Simulation summary

At the MS-B86bl level, the point defect Pb_Bi in PtPdAuBi (space group F-43m, cubic) (1 in 8) (remark: doubtful: it includes the strain energy of another functional's geometry) shows an energy of substitution of 0.09 eV.
At the r²SCAN+rVV10 level, the (010) surface of Sr2ScNbO6 (space group P21/c) (5.7 Å film) shows a calculated direct band gap of 3.750 eV.